Computed values

DFT-PBEsol gives MgZn4S4Se in R3m an enthalpy of formation of -0.89 eV atom⁻¹.